First-principles data

Task: estimate the r2SCAN result for Ta₄MnSi₃ in I4/mcm.
Answer: calculated density 11.86 g/cm^3, energy above the convex hull of competing phases 19 meV per atom, E_coh 6.74 eV atom⁻¹ and density of states at the Fermi energy 0.31 per eV per atom

Q: What does r2SCAN give for RhZr4Te8 in P-3m1?
A: The calculated density is 6.79 g/cm^3, the energy above the convex hull of competing phases is 44 meV per atom, the E_coh is 4.53 eV atom⁻¹ and the density of states at the Fermi energy is 0.47 per eV per atom.

Q: What does r2SCAN give for Zr10MnSb5 in I422?
A: The calculated density is 7.49 g/cm^3, the energy above the convex hull of competing phases is -11 meV per atom, the E_coh is 5.27 eV atom⁻¹ and the density of states at the Fermi energy is 0.68 per eV per atom.

Task: estimate the r2SCAN+rVV10 result for LaZnPO in P4/nmm.
Answer: calculated density 5.84 g/cm^3, energy above the convex hull of competing phases -114 meV per atom and E_coh 5.18 eV atom⁻¹

Task: estimate the r2SCAN result for ordered Ge₀.₅Si₀.₅O₂ in Cmmm.
Answer: calculated density 5.35 g/cm^3, energy above the convex hull of competing phases 95 meV per atom and E_coh 5.64 eV atom⁻¹

Q: What does r2SCAN give for PdCr₂O₆ in P4₂/mnm?
A: The calculated density is 5.79 g/cm^3, the energy above the convex hull of competing phases is 25 meV per atom, the E_coh is 4.72 eV atom⁻¹ and the density of states at the Fermi energy is 0.04 per eV per atom.

Task: estimate the HSE06 result for Heusler Ni₂ZnGe.
Answer: calculated density 8.92 g/cm^3 and energy above the convex hull of competing phases 25 meV per atom

Q: What does r2SCAN+rVV10 give for Bi6Zn2Te4Se2S5 in P-3m1?
A: The calculated density is 6.83 g/cm^3 and the energy above the convex hull of competing phases is 61 meV per atom.

Q: What does r2SCAN give for BaTiO₃ (barium titanate) in P6₃/mmc?
A: The calculated density is 5.70 g/cm^3, the energy above the convex hull of competing phases is 33 meV per atom and the E_coh is 6.42 eV atom⁻¹.
In experiments on BaTiO3 (perovskite, P4mm), the density is 6 g/cm³ (approximate).

Q: What does r2SCAN+rVV10 give for Cs2Ga7Te in P63mc?
A: The calculated density is 5.11 g/cm^3, the energy above the convex hull of competing phases is -1 meV per atom, the E_coh is 2.92 eV atom⁻¹ and the density of states at the Fermi energy is 0.17 per eV per atom.

Q: What does r2SCAN give for K₃BiO₃ in I4̄3m?
A: The calculated density is 4.07 g/cm^3 and the E_coh is 3.43 eV atom⁻¹.

Task: estimate the r2SCAN+rVV10 result for La₃NTe₃ in Cmce.
Answer: calculated density 6.30 g/cm^3 and E_coh 5.48 eV atom⁻¹

Task: estimate the r2SCAN0 result for Ba₂₄AuZr₅O₃₆ in P1.
Answer: calculated density 6.16 g/cm^3 and energy above the convex hull of competing phases 89 meV per atom

Task: estimate the r2SCAN result for HfTaOsSn in P4/nmm.
Answer: calculated density 14.21 g/cm^3, energy above the convex hull of competing phases 133 meV per atom, E_coh 6.74 eV atom⁻¹ and density of states at the Fermi energy 0.47 per eV per atom

Q: What does r2SCAN give for WC-type ZrSe in P-6m2?
A: The calculated density is 7.02 g/cm^3, the energy above the convex hull of competing phases is -141 meV per atom, the E_coh is 5.66 eV atom⁻¹ and the density of states at the Fermi energy is 0.08 per eV per atom.

Task: estimate the r2SCAN result for Y₉C₃O₂NF₆ in Cm.
Answer: calculated density 5.34 g/cm^3, E_coh 6.26 eV atom⁻¹ and density of states at the Fermi energy 0.18 per eV per atom